DFT results

monoclinic ZrO2 [P21/c], Ga on Zr's site next to Ge on Zr's site; r2SCAN meta-GGA (remark: the host may rearrange around Ga_Zr–Ge_Zr(+1)); pairing energy (positive = bound) for (Ga_{Zr}–Ge_{Zr})[+1] from Ga_{Zr}[0] + Ge_{Zr}[+1] 0.45 eV